{"compound": "Pd₂GdSi₂", "space_group": "I4/mmm", "method": "r2SCAN", "colour CIELAB (a*)": 1}
{"compound": "Yb2Se3", "space_group": "Fddd", "method": "r2SCAN+rVV10", "colour CIELAB (a*)": 3}
{"compound": "Ni3Ir2", "space_group": "R-3m", "method": "r2SCAN", "colour CIELAB (b*)": -1}
{"compound": "Zr6Ni16Si7", "space_group": "Fm-3m", "method": "r2SCAN", "colour CIELAB (a*)": -1}
{"compound": "PtYP", "space_group": "P6̄m2", "method": "r2SCAN", "colour CIELAB (b*)": 5}
{"compound": "AuNi₃N", "space_group": "Pm3̄m", "method": "r2SCAN", "colour CIELAB (a*)": -2}
{"compound": "UB₁₂", "space_group": "Fm3̄m", "method": "r2SCAN", "colour CIELAB (a*)": -1}
{"compound": "La₄As₃", "space_group": "I4̄3d", "method": "r2SCAN+rVV10", "colour CIELAB (a*)": 7, "colour CIELAB (b*)": -5, "colour CIELAB (C*)": 9}